Relaxed structures from a DFT study of Os on Al's site in AlN (P63mc)

They can include metastable forms, forms that only their symmetry keeps from distorting, and reference structures, such as a clean host or a free molecule. Many lattices were held, and may come from another functional. Learned potentials proposed many of the starting structures, and made any amorphous part.

A supercell with the defect (79 Al, 80 N and 1 Os atoms, charge -1, net moment 4 μB), relaxed in HSE06:
160
Lattice="-12.4285 0 0 6.2142 -5.3817 9.9579 -1.5536 13.4542 0" pbc="T T T"
Al -12.422 1.777 0.013
Al -9.326 1.789 0
Al -1.557 4.484 0
Al -9.323 7.169 0
Al -10.888 9.88 0.006
Al -1.557 9.855 0.002
Al -9.332 12.556 0.001
Al -6.22 12.56 0.004
Al -3.115 12.56 0.005
Os -12.6 12.46 0.202
N -7.754 -0.899 1.91
N -4.657 -0.895 1.905
N -1.56 -0.898 1.914
N -9.314 1.806 1.909
N -6.213 1.79 1.901
N -3.104 1.794 1.902
N 0.002 1.804 1.925
N -10.877 4.486 1.902
N -7.761 4.487 1.899
N -4.659 4.481 1.894
N -1.557 4.489 1.902
N -9.321 7.17 1.901
N -6.212 7.176 1.894
N -3.11 7.172 1.898
N -0.001 7.179 1.9
N -10.868 9.864 1.916
N -7.767 9.868 1.898
N -4.66 9.869 1.898
N -1.559 9.86 1.91
N -10.82 -0.865 2.231
Al -7.772 0.894 2.494
Al -4.658 0.897 2.49
Al -1.547 0.896 2.498
Al -9.319 3.595 2.485
Al -6.211 3.583 2.48
Al -3.106 3.587 2.488
Al -0.005 3.596 2.495
Al -10.879 6.279 2.484
Al -7.764 6.279 2.481
Al -4.661 6.275 2.481
Al -1.555 6.282 2.486
Al -9.318 8.966 2.483
Al -6.213 8.972 2.479
Al -3.11 8.968 2.486
Al 0.001 8.977 2.494
Al -7.759 11.662 2.491
Al -4.661 11.661 2.494
Al -1.55 11.662 2.508
Al -10.863 0.948 2.552
Al -10.825 11.645 2.551
N -9.287 -1.811 4.447
N -6.207 -1.792 4.391
N -3.11 -1.792 4.392
N -0.021 -1.806 4.422
N -7.768 0.897 4.399
N -4.658 0.896 4.393
N -1.553 0.899 4.402
N 1.554 0.937 4.449
N -9.324 3.592 4.384
N -6.21 3.581 4.375
N -3.106 3.587 4.387
N -0.005 3.599 4.399
N -7.767 6.277 4.379
N -4.66 6.275 4.376
N -1.555 6.28 4.385
N 1.547 6.278 4.381
N -9.319 8.969 4.379
N -6.213 8.972 4.376
N -3.109 8.966 4.382
N 0 8.97 4.396
Al 1.557 -0.895 4.945
Al -7.752 -0.897 5.003
Al -4.658 -0.9 4.986
Al -1.558 -0.898 4.991
Al -9.313 1.806 5
Al -6.212 1.793 4.98
Al -3.108 1.795 4.984
Al -0.008 1.808 5
Al -7.764 4.477 4.956
Al -4.662 4.482 4.971
Al -1.559 4.491 4.984
Al 1.554 4.488 4.982
Al -9.328 7.178 4.956
Al -6.211 7.178 4.962
Al -3.109 7.176 4.971
Al -0.003 7.175 4.981
Al -7.768 9.865 4.973
Al -4.659 9.866 4.973
Al -1.559 9.861 4.988
Al 1.56 9.854 4.996
N -7.765 4.462 6.839
N -9.34 7.185 6.839
N -6.215 7.175 6.849
N -6.221 -3.589 6.862
N -3.098 -3.587 6.861
N 0 -3.593 6.887
N 3.105 -3.596 6.891
N -7.759 -0.896 6.897
N -4.66 -0.903 6.887
N -1.558 -0.894 6.889
N 1.554 -0.897 6.87
N -6.211 1.788 6.879
N -3.11 1.794 6.884
N -0.008 1.802 6.897
N 3.114 1.796 6.894
N -4.665 4.478 6.86
N -1.56 4.488 6.885
N 1.556 4.487 6.883
N -3.104 7.181 6.858
N -0.004 7.173 6.878
Al -7.784 6.268 7.39
Al -6.212 -1.807 7.485
Al -3.107 -1.803 7.478
Al 0.002 -1.794 7.46
Al 3.105 -1.794 7.46
Al -7.763 0.897 7.478
Al -4.661 0.892 7.473
Al -1.558 0.899 7.476
Al 1.553 0.895 7.46
Al -6.214 3.588 7.461
Al -3.118 3.592 7.479
Al -0.003 3.597 7.476
Al 3.113 3.592 7.477
Al -4.661 6.281 7.464
Al -1.563 6.285 7.475
Al 1.555 6.285 7.473
Al -6.211 8.969 7.465
Al -3.112 8.966 7.47
Al -0.002 8.965 7.474
Al 3.111 8.965 7.467
N -7.958 6.168 9.219
N -4.658 -4.346 9.31
N -4.544 6.212 9.309
N -1.551 -4.482 9.37
N 1.551 -4.482 9.374
N 4.651 -4.481 9.366
N -6.228 -1.789 9.381
N -3.095 -1.782 9.376
N 0.001 -1.795 9.366
N 3.103 -1.793 9.366
N -4.663 0.889 9.373
N -1.552 0.898 9.374
N 1.548 0.891 9.365
N 4.658 0.896 9.376
N -6.218 3.574 9.36
N -3.109 3.57 9.377
N -0.003 3.593 9.373
N 3.095 3.565 9.374
N -1.545 6.285 9.372
N 1.531 6.287 9.371
Al -0.004 -3.59 9.955
Al 3.107 -3.587 9.954
Al -4.664 -0.91 9.957
Al -1.549 -0.896 9.954
Al 1.552 -0.9 9.951
Al -6.215 1.792 9.957
Al 0 1.798 9.951
Al 3.1 1.786 9.954
Al -1.565 4.491 9.953
Al 1.556 4.492 9.953
